First-principles data

Formula  Space group  System  Functional  Remark  Result
atomic N adsorbed on zinc-blende ZnS(110), with one H2S for each top Zn, a third of them split into SH and H  -  coverage 0.82 per nm², reacted: NSH2 (with H2S from the surface, on Zn)  RPBE-D3//r2SCAN+rVV10  not checked against measurements; the surface is metastable, as it has a lower form; other products may be lower  reactive chemisorption energy, gas-phase reference (negative = exothermic) -3.48 eV
cubic AsGa  -  point defect Ag<sub>Ga</sub>, total spin moment of 1 μB in the -1 charge state and 0 μB in the -2 charge state  HSE06  such barriers missed their lab check, and real ones can be far lower  classical electron capture barrier at charge -1 from the configuration coordinate diagram 0.84 eV; Marcus barrier for electron capture in charge state -1 1.02 eV; Marcus barrier for valence-band hole capture by the -2 charge state 0.51 eV
α-quartz SiO<sub>2</sub>(0001) with 9.7 geminal silanols per nm²  -  band of the bend of OH bonded to Si (the higher in wavenumber of 2 such; one mode per cell) at the reacting site after the step O-H* + SiMe3(NMe2) → O-SiMe3* + HNMe2, simulation cell of 1.4 nm²  PBEsol  not checked against measurements; the product may have lower forms  absolute IR intensity A per cell (E-field perpendicular to the surface) 3.8 km/mol
wurtzite AlN  P63mc  Ca on Al's site next to Ca on Al's site, charge 0, spin 1, about C1 symmetry, nucleus: Al with 4 N at 1.85 to 1.95 Å, 4.93 Å from the atom with the most spin  DD-PBE0 on HSE06 geometries  -  ²⁷Al nuclear quadrupole coupling constant (NQCC) 9.93 MHz; local spin population from Voronoi analysis -0.001 electrons
monoclinic HfO<sub>2</sub>  -  W<sub>Hf</sub>-v<sub>O</sub>, O site with 3 Hf ligands, mean bond length 2.08 Å, net spin moment 2 μB when the charge is 0 and 3 μB when it is -1, metastable geometry at charge 0  r2SCAN  the host also self-traps holes; such values missed their lab check  0 K emission peak width (FWHM) for capture of a VBM hole by the -1 charge state 0.51 eV
unfunctionalized TiC(100)  -  ordered monolayer of the thiol C18H38S (R-SH → RS* + ½ H2, R = octadecyl)  r2SCAN+rVV10 on rev-vdW-DF2 geometries  this kind of calculation missed its lab check  optimal packing density among 3.57, 4.29 and 5.36 (lowest energy per molecule) 3.57 molecules/nm²
cuprite (Cu<sub>2</sub>O)  -  N<sub>O</sub>-v<sub>O</sub>, charge -1, Cs but nearly C3v symmetry, local vibrational mode: the 3rd highest of 3  HSE06 at r2SCAN's lattice  its lab check passed, but had no case like this; the structure may be metastable in r2SCAN  harmonic frequency 703 cm⁻¹
Si dangling bond with three C neighbors and an added O atom near the polar 4H-SiC/SiO<sub>2</sub> interface in model 3  -  0.7 Å into the 4H-SiC from its (0001) silicon-face interface with SiO<sub>2</sub> (interface 1)  HSE06  one site in one model; a lower structure may be missing; the passivant also bonds to other atoms; the defect moves or rebonds away from this site; this method missed its lab check  E<sub>t</sub> − E<sub>v</sub> (+1/0), 4H-SiC 0.09 eV
isolated Cl adatom on Hf(0001)  -  -  PBEsol  -  minimum adatom–Hf distance in the ground-state adsorption geometry 2.62 Å; vertical adatom height in the most favourable adsorption site, referenced to the clean surface's outermost atom 1.81 Å; magnitude of the Hirshfeld atomic spin population N↑ − N↓ of the adatom at the minimum-energy site 0.00 Bohr magnetons; E<sub>hcp</sub> − E<sub>fcc</sub> 0.136 eV
wurtzite ZnO  P63mc  K on Zn's site, charge 0, spin 1/2, about Cs symmetry, nucleus: K with 5 O at 2.39 to 3.16 Å, part of the defect, 2.39 Å from the atom with the most spin  PBEsol on HSE06 geometries  another electronic state than HSE06's  quadrupole coupling constant C<sub>Q</sub> of ³⁹K -0.34 MHz; local spin population from Voronoi analysis 0.011 electrons
SiC  F-43m  Nb on Si's site at the C core of the Lomer edge dislocation, Burgers vector 1/2⟨110⟩, line along ⟨110⟩, glide plane (001), core structure: 5/7 ring, one defect per 12.3 Å of line  r2SCAN  this method missed its lab check in Si; the crystal between the cell's cores is strongly sheared  binding energy to the dislocation (positive = attractive) at a Fermi level 0.34 eV above the VBM 1.35 eV; binding energy to the dislocation (positive = attractive) at a Fermi level 1.66 eV above the VBM 1.87 eV
clean Ir(111)  -  C atom (bonded to 3 H and C; one of 6 alike) of intact adsorbed W(NtBu)2(NMe2)2, surface coverage 0.63 nm⁻²  r2SCAN ΔSCF on r2SCAN+rVV10 geometries  not checked against measurements  initial-state part of the C 1s shift (relative to C bonded to 3 H and C in gaseous W(NtBu)2(NMe2)2, after adding the adsorbate-free surface's work function) 1.75 eV